Crystal & Space group & Case & Functional & Remark & Result \\
\hline
HfPd8Al2 & Immm & - & HSE06 hybrid DFT & - & average DOS within approximately ±0.4 eV of the Fermi level 0.260 states/eV per atom \\
CdHgZn2S4 & Pm & Al substituting for Cd, 1 in 4 & r2SCAN meta-GGA & - & calculated widest DOS gap near the Fermi level E_F 1.293 eV; calculated occupied-unoccupied gap 0.000 eV \\
Sc5Ag4Al & P4/mmm & (110) surface, 4.8 Å film & HSE06 hybrid DFT & doubtful: it includes the strain energy of another functional's geometry & surface energy 1.27 J/m2 \\
WMo2Se2Te4 & P-6m2 & neutral H interstitial, 36-atom cell & HSE06 hybrid DFT & - & calculated widest DOS gap near the Fermi level E_F 0.705 eV; calculated occupied-unoccupied gap 0.000 eV; highest spin moment of any atom 0.533 Bohr magnetons \\
AgAu₂ & Pnma, #62 & neutral Ag_Au (site 2 of 2), 24-atom cell, Au-rich & DFT-LDA & doubtful: it includes the strain energy of another functional's geometry & formation energy E_f 0.06 eV \\
Ti₂HfC₃ & I4/mmm, #139 & neutral V_Hf, 30-atom cell, from the pure elements & DFT (PBEsol) & - & formation energy E_f 9.27 eV \\
NiCa₂ & Cmcm, #63 & - & DFT (PBEsol) & - & V/N 27.0 Å³/atom \\
Nb₂MgS₄ & Pnnm, #58 & neutral Nb_Mg, 28-atom cell & r2SCAN meta-GGA & doubtful: a missing or small moment may come from starting with too little spin, or none & calculated occupied-unoccupied gap 0.095 eV \\
Zr₂CuNaF₁₁ & P-1, #2 & neutral Arᵢ, 30-atom cell & PBEsol+DMFT & - & largest local d moment surviving at long times in the paramagnet 0.974 Bohr magnetons; largest instantaneous d-shell magnetic moment 0.990 Bohr magnetons \\
Hf2V3Rh & R-3m & neutral Rh-on-V antisite, 24-atom cell & r²SCAN-L & - & average DOS within approximately ±0.4 eV of the Fermi level 0.909 states/eV per atom \\
(110) ordered InP₀.₅Sb₀.₅ surface & Amm2, #38 & 9.1 Å film & r2SCAN meta-GGA & - & average DOS within approximately ±0.2 eV of the Fermi level 0.256 states/eV per atom \\
ScAu2Al & Fm-3m & (110) surface, 4.6 Å film & r2SCAN meta-GGA & doubtful & average DOS within approximately ±0.2 eV of the Fermi level 0.491 states/eV per atom \\
Zn₈MoTa₃ & P3m1, #156 & neutral V_Zn (site 3 of 4), 36-atom cell, from the pure elements & r2SCAN meta-GGA & - & formation energy E_f 2.04 eV \\
Pd4Ge & Cmmm & (100) surface, 6.0 Å film & DFT (PBEsol) & - & surface energy 1.54 J/m2 \\
Ca2ZnSn & P4/mmm & neutral Ca-on-Sn antisite, 32-atom cell, from the pure elements & r²SCAN+D3(BJ)-ATM & - & formation energy E_f 1.84 eV \\
AmOCl & P4/nmm & (100) surface, 3.9 Å film & HSE06 hybrid DFT & doubtful: it includes the strain energy of another functional's geometry & surface energy 0.33 J/m2 \\
AlCu₂Pt₄Ru & P4/mmm, #123 & neutral V_Cu (next to 4 Al and 8 Pt), 32-atom cell, from the pure elements & MACE-MPA-0 (machine-learned potential) & - & formation energy E_f 0.88 eV \\
Te & Pm-3m & (111) surface, 10.9 Å film & HSE12s+SOC & - & average DOS within approximately ±0.2 eV of the Fermi level 0.292 states/eV per atom \\
A15 PtMo₃ & - & Ni_Mo, 1 in 24 & optPBE-vdW & - & average DOS within approximately ±0.4 eV of the Fermi level 1.007 states/eV per atom \\
InMgLiO₃ & Imm2, #44 & - & r2SCAN meta-GGA & - & calculated widest DOS gap near the Fermi level E_F 3.307 eV; calculated occupied-unoccupied gap 3.307 eV \\
B₃PAsSb & Cm, #8 & neutral V_Sb, 36-atom cell & DFT-LDA & - & total magnetic moment per cell 1 Bohr magnetons; highest spin moment of any atom 0.386 Bohr magnetons \\
SnHf₂S₅Se & P3m1, #156 & Br_Se, 1 in 4 & mBEEF & - & calculated widest DOS gap near the Fermi level E_F 1.163 eV; calculated occupied-unoccupied gap 0.000 eV \\
CuAlSeS & Cc & - & DFT-LDA & - & m_e* 0.16 m0 \\
Ac2FeN3 & Immm & P substituting for N (next to 2 Fe), 1 in 18 & r2SCAN meta-GGA & - & cell length a 3.919 Å; cell length b 3.955 Å; lattice parameter c 13.18 Å; mean distance between the dopant and its 2 nearest neighbours 1.961 Å; relative change in volume per atom 3.629 % \\
(110) ZnMg₂N₂ surface & I4/mmm, #139 & 6.6 Å film & r2SCAN meta-GGA & - & surface energy 0.72 J/m2 \\
ZnLaSi & P-6m2, #187 & Li_Zn, 1 in 8 & r2SCAN meta-GGA & - & average DOS within approximately ±0.4 eV of the Fermi level 0.598 states/eV per atom \\
(11-20) RuLiRbF₆ surface & P312, #149 & 7.9 Å film & HSEsol & - & highest spin moment of any atom 3.053 Bohr magnetons \\
MoTaSe₂Te₂ & P3m1, #156 & As_Te (site 1 of 4), 1 in 12 & HSE06 hybrid DFT & doubtful: it includes the strain energy of another functional's geometry & substitution energy 0.89 eV \\
(110) Zn₄Ca₅Ge surface & P4/mmm, #123 & 7.6 Å film & DFT-LDA & - & calculated bandgap 0.00 eV \\
YZr5N6 & C2/m & (010) surface, 9.7 Å film & HSE06 hybrid DFT & - & average DOS within approximately ±0.2 eV of the Fermi level 0.272 states/eV per atom \\
Rh3NiZn4 & P4/mmm & Mn substituting for Ni, 1 in 4 & DFT (PBEsol) & - & average DOS within approximately ±0.4 eV of the Fermi level 0.628 states/eV per atom; spin polarisation of the electronic states near the Fermi level -8.21 %; total magnetic moment per cell 3.998 Bohr magnetons; highest spin moment of any atom 3.481 Bohr magnetons \\
orthorhombic yttrium orthoaluminate & - & Ba_Y, 1 in 8 & DFT (PBEsol) & - & total magnetic moment per cell 1 Bohr magnetons; highest spin moment of any atom 0.159 Bohr magnetons \\